Simulation summary

compound, case, theory, remark, F-S separation at the saddle point (bond broken in the reaction) [angstrom], lower bound on the imaginary frequency of the first-order saddle point [cm^-1]
unmodified (-111) face of monoclinic-phase ZrO2, "etch step SF6(g) → F (on 1 Zr) + F (on 2 Zr) + SF4 (on 1 Zr), where the SF4 is held only through its F, with no bond from its S to the surface (SF6 breaking its S-F bond), lateral cell area of 1.33 nm²", r2SCAN+rVV10, its electronic state is in doubt, 2.15, 119
unmodified (001) face of monoclinic-phase HfO2, "etch step SF6(g) → 2 F (each on 2 Hf) + SF4 (on 1 O) (SF6 breaking its S-F bond), lateral cell area of 1.06 nm²", r2SCAN+rVV10, "the surface is metastable, as it has a lower form", 2.27, 229